Simulation summary

InAl2NSb2 (space group Imm2) by PET-MAD-S 1.6 (machine-learned potential) → VRH shear modulus G 34.29 GPa, polycrystalline Young's modulus (Hill) 87.66 GPa, Poisson's ratio from the Hill-averaged bulk and shear moduli 0.278, longitudinal wave velocity of the polycrystalline aggregate 4.696 km/s, transverse elastic wave velocity in the polycrystal 2.603 km/s, θ_D from elastic constants 302.2 K
La3YS6 (space group P3m1) by MACE-MPA-0 (machine-learned potential) → VRH shear modulus G 16.78 GPa, polycrystalline Young's modulus (Hill) 46.07 GPa, elastic tensor component C11 94.85 GPa, elastic tensor component C12 62.65 GPa, elastic tensor component C13 50.89 GPa, elastic tensor component C33 58.50 GPa
CoAlSi (space group P21/m) by MACE-MPA-0 (machine-learned potential) → VRH shear modulus G 78.38 GPa, polycrystalline Young's modulus (Hill) 202.0 GPa, Poisson's ratio from the Hill-averaged bulk and shear moduli 0.289, longitudinal wave velocity of the polycrystalline aggregate 7.558 km/s, transverse elastic wave velocity in the polycrystal 4.120 km/s, θ_D from elastic constants 572.2 K
Sc4PdHg (space group P4/mmm) by SevenNet-l3i5 (machine-learned potential) → VRH shear modulus G 16.14 GPa, polycrystalline Young's modulus (Hill) 44.69 GPa, elastic tensor component C11 87.98 GPa, elastic tensor component C12 49.24 GPa, elastic tensor component C13 58.28 GPa, elastic tensor component C33 72.39 GPa
NaBaAs (space group P4/nmm) by PET-OMat-S (machine-learned potential) → VRH shear modulus G 17.91 GPa, polycrystalline Young's modulus (Hill) 44.54 GPa, elastic tensor component C11 57.72 GPa, elastic tensor component C12 12.84 GPa, elastic tensor component C13 19.35 GPa, elastic tensor component C33 42.55 GPa
GaAl2BN4 (space group P3m1) by PET-OMAD-S (machine-learned potential) → VRH shear modulus G 92.88 GPa, polycrystalline Young's modulus (Hill) 243.4 GPa, elastic tensor component C11 321.9 GPa, elastic tensor component C12 191.1 GPa, elastic tensor component C13 100.7 GPa, elastic tensor component C33 500.2 GPa
TaW4Mo (space group Cmm2) by EAM (force field) → VRH shear modulus G 131.9 GPa, polycrystalline Young's modulus (Hill) 342.3 GPa, Poisson's ratio from the Hill-averaged bulk and shear moduli 0.297, longitudinal wave velocity of the polycrystalline aggregate 5.127 km/s, transverse elastic wave velocity in the polycrystal 2.755 km/s, θ_D from elastic constants 362.6 K
Tl2AgIrCl6 (space group P-3m1) by PET-OMat-S (machine-learned potential) → VRH shear modulus G 3.41 GPa, polycrystalline Young's modulus (Hill) 9.18 GPa, elastic tensor component C11 17.78 GPa, elastic tensor component C12 8.08 GPa, elastic tensor component C13 3.28 GPa, elastic tensor component C33 24.44 GPa
GaAlAs2 (space group P2/m) by PET-OMAD-S (machine-learned potential) → VRH shear modulus G 29.82 GPa, polycrystalline Young's modulus (Hill) 76.64 GPa, Poisson's ratio from the Hill-averaged bulk and shear moduli 0.285, Vickers hardness (empirical model) 4.503 GPa, longitudinal wave velocity of the polycrystalline aggregate 4.764 km/s, transverse elastic wave velocity in the polycrystal 2.613 km/s
BaO (space group F-43m) by DFT-PBEsol → VRH shear modulus G 9.78 GPa, polycrystalline Young's modulus (Hill) 27.67 GPa, total energy with respect to the NaCl-type structure 66.31 meV atom⁻¹, Poisson's ratio from the Hill-averaged bulk and shear moduli 0.415, longitudinal wave velocity of the polycrystalline aggregate 3.649 km/s [measured: BaO (rock salt, Fm-3m): shear modulus = 35.37 GPa (298 K, adiabatic, Hill average of single-crystal constants, ultrasonic pulse), Poisson's ratio = 0.287 (296 K, adiabatic, Hill average of single-crystal constants, ultrasonic pulse), longitudinal speed of sound = 4.523 km/s (298 K, adiabatic, Hill average of single-crystal constants, ultrasonic pulse)]
BaBi2S3O3 (space group Cm) by DFT-PBEsol → VRH shear modulus G 17.32 GPa, polycrystalline Young's modulus (Hill) 46.92 GPa, maximum zone-centre vibrational frequency of the computational cell 449.4 1/cm, Poisson's ratio from the Hill-averaged bulk and shear moduli 0.354, longitudinal wave velocity of the polycrystalline aggregate 3.572 km/s, transverse elastic wave velocity in the polycrystal 1.696 km/s
Ta3W6Nb2Mo (space group Immm) by PET-OMat-S (machine-learned potential) → VRH shear modulus G 81.09 GPa, polycrystalline Young's modulus (Hill) 218.8 GPa, maximum zone-centre vibrational frequency of the computational cell 246.8 1/cm, mixing enthalpy with respect to Immm TaW2Mo and Immm TaW2Nb -3.590 meV atom⁻¹, Poisson's ratio from the Hill-averaged bulk and shear moduli 0.349, longitudinal wave velocity of the polycrystalline aggregate 4.705 km/s
L12 PtCu3 by PET-OMAD-S (machine-learned potential) → VRH shear modulus G 59.77 GPa, polycrystalline Young's modulus (Hill) 161.8 GPa, elastic tensor component C11 226.8 GPa, elastic tensor component C12 163.6 GPa, elastic tensor component C44 91.45 GPa, Poisson's ratio from the Hill-averaged bulk and shear moduli 0.354
TiTa2W3 (space group P-3m1) by PET-OMat-S (machine-learned potential) → VRH shear modulus G 57.39 GPa, polycrystalline Young's modulus (Hill) 158.3 GPa, elastic tensor component C11 293.4 GPa, elastic tensor component C12 182.9 GPa, elastic tensor component C13 180.0 GPa, elastic tensor component C33 296.0 GPa
Zr3IrGa5 (space group P-62m) by PET-OMat-S (machine-learned potential) → VRH shear modulus G 62.94 GPa, polycrystalline Young's modulus (Hill) 160.4 GPa, elastic tensor component C11 180.2 GPa, elastic tensor component C12 82.75 GPa, elastic tensor component C13 85.91 GPa, elastic tensor component C33 196.6 GPa
Y2S2Se (space group Immm) by DFT-PBEsol → VRH shear modulus G 26.14 GPa, polycrystalline Young's modulus (Hill) 67.51 GPa, Poisson's ratio from the Hill-averaged bulk and shear moduli 0.291, longitudinal wave velocity of the polycrystalline aggregate 4.719 km/s, transverse elastic wave velocity in the polycrystal 2.560 km/s